## a-SiO2 (4.1 OH/nm²), band of the symmetric Si-Cl stretch of Cl bonded to Si (mixed with the motion of the slab's own bonds; skeletal bend at Si bonded to three Cl and O; one mode per cell) at the reacting site before the step O-H* + O-SiCl3* → (O)2SiCl2* + HCl (earlier: SiCl4 binds at O-H and loses Cl as HCl), computational cell 1.5 nm² in area
PBEsol results
remark: such values missed their lab check in r2SCAN+rVV10; one small patch, and a learned potential made the glass; less sure, as it couples to atoms that were held
band position (harmonic approximation): 448 1/cm

## clean Si(001)-2×1, band of the bend of SiH bonded to three Si (2 modes per cell) at the reacting site after the step SiH3CH3(g) → SiH2CH3* + H* (at neighbouring atoms of two dimers in one row (bare Si and bare Ge)), 2.4 nm² cell
rev-vdW-DF2 results
remark: the product may have lower forms
intensity-weighted average harmonic wavenumber: 597 1/cm